First-principles data

With r2SCAN+rVV10, we obtain for a hexagonal wurtzite Ga₀.₆₇Sc₀.₃₃N(0001) slab between the N-terminated (111) surfaces of two NbN electrodes shorted together (8-cation-layer film, minority cations ordered in zigzag chains, NaCl-type NbN electrodes strained to the film's lattice, monodomain, sharp interfaces) (remark: not checked against measurements) a bulk-averaged out-of-plane polar cation–anion offset Δz_bulk of 0.58 Å. With HSE06 ΔSCF on r2SCAN geometries, we obtain for a metal with a share of the trapped electrons at interstitial H (charge -1; with two electrons trapped on metals) in amorphous In-Ga oxide (In:Ga = 1:5) (remark: not checked against measurements; a learned potential made the glass; without the cell's charged background, about 0.2 eV higher per unit of positive charge; some sites include a lasting rearrangement of the glass; most sites are probably less stable than at charge +1) a mean Ga 2p core-level binding-energy shift over 5 Ga sites (relative to the Ga mean in the defect-free film) of -0.57 eV, a Ga 2p binding energy minus its mean value in the defect-free film (minimum over 5 Ga sites) of -0.73 eV, a Ga 2p BE shift vs. the defect-free film's Ga mean (highest of 5 sites occupied by Ga) of -0.34 eV, a mean In 3d core-level binding-energy shift over 8 In sites (relative to the In mean in the defect-free film) of -0.45 eV, an In 3d binding energy minus its mean value in the defect-free film (minimum over 8 In sites) of -0.66 eV and an In 3d BE shift vs. the defect-free film's In mean (highest of 8 sites occupied by In) of -0.23 eV. Calculations on the fifth transition state in the aqueous cleavage of the Si-N bond of Si(NHSiH3)2F-NHSiH3 (a cluster model of silicon nitride) by HF with H3PO4 (3 further explicit waters, etchant at 1 mol/L, its parts already together, associative path; at this point: Si-N breaks) with B3LYP-D4/C-PCM yield an internuclear distance of the scissile Si–N bond to the leaving group of 2.924 Å and an imaginary frequency magnitude of 130 cm-1. Calculations on one CO molecule in hydrogenated amorphous silicon carbonitride (SiCN:H) with 21% H (modelled as Si46N32C26H28) (at one cell's lowest site, centred 2.3 Å from the nearest atom of the undisturbed glass, closest contact O to H 2.40 Å) with r2SCAN on r2SCAN+rVV10 geometries (remark: not checked against measurements; the glass is a bond-switching model; bonds of the glass change; for the intact gas, which may also react with the glass; counted from a lower form of the glass) yield a solution energy E_sol (gas-phase reference, negative = bound) of -0.06 eV. With vdW-DF2, we obtain for NO adsorbed on TiN(111) terminated by a complete O layer on the sites of the next N layer (adsorbed as the whole molecule, 1.08 per square nanometre) (remark: an idealized termination; a bond of the surface opens) a shortest N(adsorbate)-Ti(surface) bond length of 1.90 Å. Calculations on an isolated system of one neutral vanadium atom and one neutral hafnium atom (lowest electronic state obtained, classical binary collision, repulsive part of the potential only, energy in the centre-of-mass frame) with scalar-relativistic ωB97M-V (remark: not checked against measurements) yield a diffusion cross-section Q⁽¹⁾ at E = 100 eV of 3.92 Å², a diffusion cross-section Q⁽¹⁾ at E = 300 eV of 2.55 Å², a diffusion cross-section Q⁽¹⁾ at E = 1000 eV of 1.47 Å² and a diffusion cross-section Q⁽¹⁾ at E = 3000 eV of 0.792 Å². With optB88-vdW//rev-vdW-DF2, we obtain for Co(iPr-amd)2 adsorbed on Co/Si-terminated CoSi(100) (iPr-amd: N,N'-diisopropylacetamidinate) (remark: the same calculation in rev-vdW-DF2 missed its lab check; close to its periodic image, so may depend on the cell's size) an adsorbate binding energy (negative = attractive) of -4.43 eV and a formation energy relative to Co(s), CH₄(g), NH₃(g) and H₂(g) of 10.46 eV. With rev-vdW-DF2, we obtain for the band of the bend of NH bonded to two Si (the lower in wavenumber of 2 such; one mode per cell) at the reacting site before the step N-H* + Hf(NMe2)4 → N-Hf(NMe2)3* + HNMe2 on β-Si₃N₄(0001) functionalized with NH₂ at 6.0/nm² and NH at 6.0/nm² (1.5 nm² supercell) (remark: such values missed their lab check in r2SCAN+rVV10) a band position (harmonic approximation) of 784 cm-1. Calculations on C2H2 adsorbed on bare Ru(0001) (coverage 0.99 per nm², intact) with rev-vdW-DF2 yield a shortest C(adsorbate)-Ru(surface) bond length of 2.15 Å. Calculations on a Ga atom (bonded to 5 O; 3.68 Å from the defect) at interstitial H (charge -1; as H on metal; nearest metals In at 1.9 Å, In at 1.9 Å, Ga at 2.8 Å, Ga at 2.8 Å and Zn at 3.2 Å) in glassy InGaZnO₄ with r²SCAN (remark: not checked against measurements; a learned potential made the glass; usually not the lowest form at this charge; includes a lasting rearrangement of the glass; without the cell's charged background, about 0.2 eV higher per unit of positive charge; with the core hole its sign may differ) yield a Ga 1s BE shift (initial state only) vs. mean Ga BE of the defect-free film of 0.36 eV and an initial-state ΔBE(Ga 1s) vs. the same atom without the defect of -0.11 eV. With r²SCAN, we obtain for wurtzite GaN with 8.33% Ca and 8.33% Ti on the cation sublattice (stress-free, Ga₄₀Ca₄Ti₄N₄₈ SQS supercell, one configuration) (remark: not checked against measurements) a static dielectric constant in the c-plane, strain-clamped of 10.76 and an ε33^S (static) of 13.14. With optB88-vdW//rev-vdW-DF2, we obtain for N(CH₃)₃ on W(110) (remark: the same calculation in rev-vdW-DF2 missed its lab check on binding energies) a Gibbs adsorption energy within the harmonic approximation at 200 °C and 10 Pa of 0.01 eV, a Gibbs adsorption energy within the harmonic approximation at 300 °C and 10 Pa of 0.26 eV and a Gibbs adsorption energy within the harmonic approximation at 400 °C and 10 Pa of 0.51 eV. With r²SCAN, we obtain for a defect pair of a lattice vacancy and H in an interstitial position (Vac(Ge)–Hᵢ) in Ge-I (at the measured lattice, charge -1, atom: Ge with 3 Ge at 2.48 to 2.51 Å, 2.0 Å from the defect) (remark: the ground state's spin is unsure) a Ge Bader charge q (ground state) of 0.04 e and a change in Ge Bader charge relative to the perfect crystal of 0.04 e. With r²SCAN, we obtain for Mg-substituted polar orthorhombic Hf₀.₅Zr₀.₅O₂ with Mg on 3.12% of cation sites and 1.56% of the O sites vacant to compensate it ((111)-oriented film at +1% epitaxial strain, biaxial, one Zr₁₆Hf₁₅MgO₆₃ special quasirandom structure, uniform switching in which polar layers become spacers and vice versa) (remark: the same calculation in r2SCAN+rVV10 missed its lab check; another path to the same state is lower; real films switch at far lower fields) a homogeneous-switching coercive field from the path's steepest slope, forward of 11.5 MV/cm and an intrinsic Ec from the steepest slope of the path (backward) of 9.4 MV/cm. With scalar-relativistic PBE0, we obtain for an isolated pair of neutral Si and Ni atoms (lowest electronic state found, classical scattering by the repulsive part of the potential, by centre-of-mass energy) (remark: not checked against measurements) a diffusion cross-section Q⁽¹⁾ at E = 100 eV of 2.80 Å², a diffusion cross-section Q⁽¹⁾ at E = 300 eV of 1.73 Å², a diffusion cross-section Q⁽¹⁾ at E = 1000 eV of 0.861 Å² and a diffusion cross-section Q⁽¹⁾ at E = 3000 eV of 0.399 Å². With transition-state theory on optB88-vdW//r2SCAN+rVV10, we obtain for the reaction Ru(tmm)(CO)3 → Ru(tmm)(CO)2* + CO* (Ru(tmm)(CO)3 = tricarbonyl(trimethylenemethane)ruthenium) at a full inhibitor layer of CF3COOH (bound by CF3COOH → C2O2F3* + ½ H2; 6.1 per nm²) on bare (111) face of copper (1.48 nm² supercell, gas pressure 10 Pa) (remark: not checked against measurements; a surface atom is drawn up, over an unknown barrier; an unconfirmed saddle; with estimated vibrations) a lg(k/s⁻¹) for the reaction starting from the adsorbed state, 250 °C of -4.2. Calculations on the reaction Mo((CH3)3CNH)(NH2)* → Mo((CH3)3CNH2)(NH)* on Mo/N-terminated β-Mo2N(001) with harmonic transition-state theory on r2SCAN+rVV10//rev-vdW-DF2 (remark: the same calculation in rev-vdW-DF2 missed its lab check on barriers; the program warned about an electronic state) yield a 200 °C forward rate constant, log10(k/s⁻¹) of -7.9, a 300 °C forward rate constant, log10(k/s⁻¹) of -4.1 and a 400 °C forward rate constant, log10(k/s⁻¹) of -1.4. Calculations on cyclo[CCH₂CH₂CHCCHCH₂CH]* → cyclo[CCCH₂CH₂CCHCH₂CH]* + H* on Ir(111) with r2SCAN+rVV10//rev-vdW-DF2 (remark: not checked against measurements) yield a ΔE_rxn (species adsorbed separately) of -0.42 eV. Calculations on a Ga atom (bonded to 6 O; to 5 O without the defect; 3.56 Å from the defect) at interstitial H (charge -1; as a hydroxyl; nearest metals Ga at 2.4 Å, Ga at 2.4 Å, Ga at 2.8 Å, Ga at 3.2 Å and Ga at 3.4 Å) in glassy Ga₂O₃ with r²SCAN (remark: such values missed their lab check; a learned potential made the glass; metals trap two of the electrons, and in HSE06 such forms are almost never as stable as charge +1; includes a lasting rearrangement of the glass) yield a ⁷¹Ga C_Q of 6.8 MHz and an EFG asymmetry parameter η of 0.88. Calculations on single platinum adatom on suspended monolayer PtSe₂ (1T polytype) without defects (adsorption configuration, supercell of 48 atoms excluding the adatom) with HSE06+rVV10 on r2SCAN+rVV10 geometries yield a HOMO energy relative to the vacuum level on the atom's side of -5.83 eV and a LUMO level, with the atom-side vacuum level as zero of -4.49 eV. With ωB97X-D3(BJ), we obtain for gaseous AlMe(NH2)⁻ (singlet, anion of: amido(methyl)aluminium) a ZPVE of 1.599 eV, a lowest harmonic vibrational frequency of 43 cm-1 and a maximum harmonic vibrational wavenumber of 3657 cm-1. Calculations on the reaction OH* + AcOH → OAc* + H2O (AcOH = acetic acid) on hydroxylated m-ZrO₂(1̄11) slab carrying 4.5 bridging OH per nm² (1.33 nm² supercell, gas pressure 10 Pa) with transition-state theory on HSE06-D3(BJ)//r2SCAN+rVV10 (remark: r2SCAN+rVV10 missed its lab check on sticking probabilities; an upper limit; includes a rearrangement of the surface; no saddle was found; the product isn't quite the equation's) yield a log₁₀ of the net reaction rate per surface site (s⁻¹) at 150 °C, side reactions ignored of 4.5, a log₁₀ of the net reaction rate per surface site (s⁻¹) at 250 °C, side reactions ignored of 4.5, a log₁₀ of the net reaction rate per surface site (s⁻¹) at 350 °C, side reactions ignored of 4.4 and a log₁₀ of the net reaction rate per surface site (s⁻¹) at 450 °C, side reactions ignored of 4.4. Calculations on the gas-phase dissociative electron attachment e⁻ + Rh(MeCp)(C2H4) → Rh(C2H4)⁻ + MeCp with PBE0-D3(BJ)//ωB97X-D3(BJ) (remark: not checked against measurements) yield a thermochemical threshold at 0 K of 2.68 eV. With r2SCAN+rVV10, we obtain for an unsupported 5-cation-layer HfO₂ (1̄11) slab cleaved from the monoclinic P21/c phase (εxx = εyy = +3%, clean slab) (remark: the same calculation in HSE06 missed its lab check; the k-mesh can miss a band edge) an ionisation energy from the bulk band edge (mean of both faces) of 7.10 eV.